When O at the Σ17 (530)[001] symmetric tilt boundary in bcc Mo (Mo-site substitution at the site of greatest compression, GB area per solute 0.87 nm²) is calculated with DFT (r2SCAN) (remark: this method missed its lab check; the solute relaxes over 1 Å off that site), the energy of the segregated solute minus that of the solute on an interstitial site in bulk Mo is -1.41 eV.